Formula & Case & Method & Remark & Result \\
\hline
amorphous Al2O3 on monolayer MoS2 & S on O's site (charge 0; 1.0 Å into the amorphous Al2O3 from the interface; nearest its centre are S at 0.0 Å, Al at 2.2 Å and Al at 2.3 Å) in a stack & PBEsol on HSE06+D3(BJ) geometries & atoms' shifts narrowly missed their lab check; one small model of the interface & initial-state Al 2p binding-energy shift caused by the defect (one atom 2.2 Å from the defect's centre) 0.05 eV; initial-state Al 2p binding-energy shift caused by the defect (one atom 2.3 Å from the defect's centre) 0.15 eV; initial-state Al 2p binding-energy shift caused by the defect (one atom 2.4 Å from the defect's centre) -0.01 eV; initial-state O 1s binding-energy shift caused by the defect (one atom 2.8 Å from the defect's centre) 0.00 eV; initial-state O 1s binding-energy shift caused by the defect (one atom 3.1 Å from the defect's centre, the lower in value of 2 sorts there) -0.21 eV; initial-state O 1s binding-energy shift caused by the defect (one atom 3.1 Å from the defect's centre, the higher in value of 2 sorts there) 0.08 eV \\
Al2O3/As-terminated In0.5Ga0.5As(001) & As dangling bond (backed by one Al, one Ga and one In) with added OH (charge -1; spin moment 1 μB; 0.1 Å into the In0.5Ga0.5As from the interface; nearest its centre are H at 1.2 Å, O at 1.3 Å and Al at 1.7 Å) in a stack & PBEsol on HSE06 geometries & atoms' shifts narrowly missed their lab check; one small model of the interface; the alloy is an ordered stand-in; the passivant doesn't stay bonded at the defect; the defect has rebonded away from its first site & initial-state Al 2p binding-energy shift caused by the defect (one atom 1.7 Å from the defect's centre) -0.37 eV; initial-state As 3d binding-energy shift caused by the defect (one atom 2.3 Å from the defect's centre) -0.36 eV; initial-state O 1s binding-energy shift caused by the defect (one atom 2.5 Å from the defect's centre) -0.27 eV; initial-state O 1s binding-energy shift caused by the defect (one atom 3.0 Å from the defect's centre) -0.23 eV; initial-state Ga 2p binding-energy shift caused by the defect (one atom 3.1 Å from the defect's centre) -0.14 eV; initial-state O 1s binding-energy shift caused by the defect (one atom 3.1 Å from the defect's centre) -0.55 eV \\
amorphous Al2O3 film on amorphous SiO2 & O vacancy (charge +1; spin moment 1 μB; 2.6 Å into the amorphous Al2O3 from the interface; nearest its centre are Al at 1.8 Å, O at 2.0 Å and O at 2.3 Å) in a stack & PBEsol on HSE06 geometries & atoms' shifts narrowly missed their lab check; one small model of the interface & initial-state Al 2p binding-energy shift caused by the defect (one atom 1.8 Å from the defect's centre) 0.50 eV; initial-state O 1s binding-energy shift caused by the defect (one atom 2.0 Å from the defect's centre) 1.00 eV; initial-state O 1s binding-energy shift caused by the defect (one atom 2.3 Å from the defect's centre) 0.92 eV; initial-state Al 2p binding-energy shift caused by the defect (one atom 2.4 Å from the defect's centre) 0.48 eV; initial-state O 1s binding-energy shift caused by the defect (one atom 2.6 Å from the defect's centre) 0.42 eV; initial-state O 1s binding-energy shift caused by the defect (one atom 2.8 Å from the defect's centre) 0.68 eV \\
amorphous HfO2 film on amorphous Al2O3 & O vacancy (charge 0; 3.1 Å into the amorphous Al2O3 from the interface; nearest its centre are Al at 1.6 Å, Al at 1.6 Å and Al at 1.8 Å) in a stack & PBEsol on HSE06 geometries & atoms' shifts narrowly missed their lab check; one small model of the interface & initial-state Al 2p binding-energy shift caused by the defect (one atom 3.2 Å from the defect's centre) -0.01 eV; initial-state Al 2p binding-energy shift caused by the defect (one atom 3.4 Å from the defect's centre) -0.03 eV; initial-state O 1s binding-energy shift caused by the defect (one atom 3.5 Å from the defect's centre) -0.05 eV; initial-state O 1s binding-energy shift caused by the defect (one atom 3.6 Å from the defect's centre) 0.05 eV \\